crystal & case & method & remark & nitrogen 1s binding energy relative to that of N bonded to 2 C and one Hf in cyclopentadienyl tris(dimethylamino)hafnium vapour [eV] \\
\hline
α-cristobalite SiO$_{2}$(101) surface with 4.9 single silanol groups per nm² & N atom (in a molecule with no bond to the surface; bonded to 2 C and Hf; accepting an H bond from O; one of 3 alike) of intact adsorbed HfCp(NMe2)3, 0.61 nm⁻² coverage & PBEsol ΔSCF on r²SCAN+rVV10 geometries & not checked against measurements & 0.88 \\